{"formula": "Ir-Co compound IrCo", "sg": "Fddd", "xc": "r²SCAN+rVV10", "density of states within about 0.4 eV of the Fermi energy [states/eV per atom]": 1.105, "near-EF spin polarization [%]": -22.77, "largest single-site spin moment (m_max) [Bohr magnetons]": 1.788}
{"formula": "Co4Al4SiGe3", "sg": "I4mm", "xc": "PBEsol", "density of states within about 0.4 eV of the Fermi energy [states/eV per atom]": 0.473, "near-EF spin polarization [%]": 10.86, "GH [GPa]": 72.12, "Hill-averaged Young's modulus [GPa]": 184.5, "max. Γ phonon freq. (computed cell) [1/cm]": 396.5, "largest single-site spin moment (m_max) [Bohr magnetons]": 0.400}
{"formula": "GeTe2", "sg": "P21/c", "case": "at 1.5 GPa", "xc": "rVV10", "density of states within about 0.4 eV of the Fermi energy [states/eV per atom]": 0.367}
{"formula": "Ba2MgZnGe2", "sg": "P-4m2", "xc": "HSE12+SOC", "density of states within about 0.4 eV of the Fermi energy [states/eV per atom]": 0.075, "enthalpy of mixing ΔH_mix from the P4/nmm end members BaMgGe and BaZnGe [meV atom⁻¹]": 5.304}
{"formula": "Hf4TeS", "sg": "Amm2", "xc": "AM05", "density of states within about 0.4 eV of the Fermi energy [states/eV per atom]": 0.433}
{"formula": "tantalum aluminum gallium germanide (Ta8AlGaGe2)", "sg": "P422", "case": "-1.2% (001) biaxial strain", "xc": "r²SCAN+SOC", "density of states within about 0.4 eV of the Fermi energy [states/eV per atom]": 0.516, "strain energy [meV atom⁻¹]": 6.200, "mean biaxial stress (tension positive) [GPa]": -4.624}
{"formula": "Ir-Rh-In compound Ir3RhIn4", "sg": "Im-3m", "xc": "TM", "density of states within about 0.4 eV of the Fermi energy [states/eV per atom]": 0.489}
{"formula": "Fe-Mn-Co-Al compound Fe2Mn5CoAl4", "sg": "I4mm", "xc": "r²SCAN+rVV10", "density of states within about 0.4 eV of the Fermi energy [states/eV per atom]": 0.535, "near-EF spin polarization [%]": -29.03, "largest single-site spin moment (m_max) [Bohr magnetons]": 3.459, "enthalpy of mixing ΔH_mix from the P4/mmm end members FeCo3Al2 and FeMn3Al2 [meV atom⁻¹]": 25.26}
{"formula": "lead tin mercury telluride (Pb3Sn2HgTe6)", "sg": "C2/m", "xc": "PBEsol", "density of states within about 0.4 eV of the Fermi energy [states/eV per atom]": 0.276}
{"formula": "Mn-Ni-Cu compound Mn2Ni3Cu", "sg": "P4/mmm", "xc": "BEEF-vdW", "density of states within about 0.4 eV of the Fermi energy [states/eV per atom]": 0.954, "largest single-site spin moment (m_max) [Bohr magnetons]": 3.152}
{"formula": "ordered FeSi0.5Ge0.5", "sg": "P4/mmm", "xc": "WC", "density of states within about 0.4 eV of the Fermi energy [states/eV per atom]": 0.577}
{"formula": "Ta2VCu", "sg": "P42/mmc", "xc": "HSE06", "density of states within about 0.4 eV of the Fermi energy [states/eV per atom]": 0.601, "near-EF spin polarization [%]": 17.73, "largest single-site spin moment (m_max) [Bohr magnetons]": 1.976}
{"formula": "ordered W0.5Mo0.5Si2", "sg": "P4/nmm", "xc": "HSE06", "density of states within about 0.4 eV of the Fermi energy [states/eV per atom]": 0.055}
{"formula": "Ba-Sr-Mg-Ag compound BaSrMg4Ag6", "sg": "P6/mmm", "xc": "mBEEF", "density of states within about 0.4 eV of the Fermi energy [states/eV per atom]": 0.455}
{"formula": "Ta-Nb-V-Mn compound Ta2NbV3Mn6", "sg": "Cmmm", "xc": "HSE12", "density of states within about 0.4 eV of the Fermi energy [states/eV per atom]": 0.178}
{"formula": "L12 Au3Cu", "xc": "r²SCAN+SOC", "density of states within about 0.4 eV of the Fermi energy [states/eV per atom]": 0.272}
{"formula": "La-Ir-Ag compound La2IrAg", "sg": "P21/m", "xc": "vdW-DF-C09", "density of states within about 0.4 eV of the Fermi energy [states/eV per atom]": 0.718}
{"formula": "hafnium aluminum nitride (Hf2AlN)", "sg": "C2/m", "xc": "WC", "density of states within about 0.4 eV of the Fermi energy [states/eV per atom]": 0.355}
{"formula": "La-Ir compound La2Ir", "sg": "Pnnm", "xc": "WC", "density of states within about 0.4 eV of the Fermi energy [states/eV per atom]": 0.886}
{"formula": "cubic BaNbO3", "xc": "PBEsol", "density of states within about 0.4 eV of the Fermi energy [states/eV per atom]": 0.243, "GH [GPa]": 97.89, "Hill-averaged Young's modulus [GPa]": 250.1, "elastic stiffness coefficient c11 [GPa]": 358.5, "elastic stiffness coefficient c12 [GPa]": 101.8, "elastic stiffness coefficient c44 [GPa]": 81.58}
{"formula": "Zn3Sn3SbP5", "sg": "Cm", "xc": "PBEsol", "remark": "doubtful: it relaxed to a cell whose proportions differ from the given one's by over 8%", "density of states within about 0.4 eV of the Fermi energy [states/eV per atom]": 0.139, "enthalpy of mixing ΔH_mix from the R3m end members ZnSnP2 and ZnSnSb2 [meV atom⁻¹]": 29.51}
{"formula": "manganese zinc cobalt nitride (MnZn6CoN2)", "sg": "I4/mmm", "xc": "TM", "remark": "doubtful", "density of states within about 0.4 eV of the Fermi energy [states/eV per atom]": 0.453, "near-EF spin polarization [%]": 13.51, "largest single-site spin moment (m_max) [Bohr magnetons]": 2.553}
{"formula": "As5P3", "sg": "P3m1", "xc": "rVV10", "density of states within about 0.4 eV of the Fermi energy [states/eV per atom]": 0.160, "GH [GPa]": 19.02, "Hill-averaged Young's modulus [GPa]": 47.08, "max. Γ phonon freq. (computed cell) [1/cm]": 373.0, "mixing energy relative to P and As in the P-3m1 structure [meV atom⁻¹]": 31.71, "ν_VRH": 0.238}
{"formula": "Zr3O2S", "sg": "P63/mmc", "xc": "HSE06", "density of states within about 0.4 eV of the Fermi energy [states/eV per atom]": 0.407}
{"formula": "Mo-Sn-Pb compound MoSnPb", "sg": "Ima2", "xc": "WC", "density of states within about 0.4 eV of the Fermi energy [states/eV per atom]": 0.569}
{"formula": "zirconium scandium vanadium germanide (Zr3ScV4Ge4)", "sg": "I4mm", "xc": "r2SCAN", "density of states within about 0.4 eV of the Fermi energy [states/eV per atom]": 0.606}
{"formula": "Y-Zr-Zn-Cd compound YZrZnCd", "sg": "I4/mmm", "xc": "HSE06", "density of states within about 0.4 eV of the Fermi energy [states/eV per atom]": 0.592, "GH [GPa]": 35.45, "Hill-averaged Young's modulus [GPa]": 92.54, "max. Γ phonon freq. (computed cell) [1/cm]": 188.4, "enthalpy of mixing ΔH_mix from the P4/mmm end members YZrZn2 and YZrCd2 [meV atom⁻¹]": 25.23, "ν_VRH": 0.305}
{"formula": "Sc-Ag-Ga compound ScAgGa", "sg": "Amm2", "xc": "r²SCAN+rVV10", "density of states within about 0.4 eV of the Fermi energy [states/eV per atom]": 0.599}
{"formula": "TiMo2AlC2 MAX phase", "xc": "HSE06", "density of states within about 0.4 eV of the Fermi energy [states/eV per atom]": 0.353}
{"formula": "Ba-Rh-Zn compound BaRh2Zn", "sg": "C2/m", "xc": "MS-PBEl", "density of states within about 0.4 eV of the Fermi energy [states/eV per atom]": 0.721}
{"formula": "cobalt disilicide", "sg": "I4/mcm", "case": "lattice parameters set to CoGe2 values", "xc": "LDA", "density of states within about 0.4 eV of the Fermi energy [states/eV per atom]": 0.412}
{"formula": "Ta-Nb-Pt-Pd compound TaNbPt2Pd8", "sg": "C2/m", "case": "+1.5% uniaxial strain parallel to [100]", "xc": "LDA", "density of states within about 0.4 eV of the Fermi energy [states/eV per atom]": 0.669}